Compound	Symmetry	System	Functional	Remark	Result
C1 Ge1 Si4 Sn2	Pm	-	DFT-PBEsol	-	volume 20.8 Å3/atom
S1 Si1	-	neutral S-on-Si antisite defect in a sheet, 48-site supercell	HSEsol	doubtful: this k-mesh is coarse for a metal	work function φ 6.11 eV